Calculations on KAc2PaSe6 (R3, no. 146) with r2SCAN+rVV10 shifted to the HSE06 gap yield an E_onset (direct absorption, α = 1/μm) of 3.12 eV, a calculated absorption edge offset above Eg of 0.22 eV, an E_onset (direct absorption, α = 10/μm) of 3.20 eV, an α_dir(589 nm) of 0.00 per μm and a theoretical maximum power conversion efficiency of a 0.5 μm thick solar cell from direct absorption of 3.9 %.

Calculations on Na5OI2Br (Immm, no. 71) with r2SCAN+rVV10 shifted to the HSE06 gap yield an E_onset (direct absorption, α = 1/μm) of 3.66 eV, a calculated absorption edge offset above Eg of 0.11 eV, an E_onset (direct absorption, α = 10/μm) of 5.57 eV, an α_dir(589 nm) of 0.00 per μm and a theoretical maximum power conversion efficiency of a 0.5 μm thick solar cell from direct absorption of 0.7 %.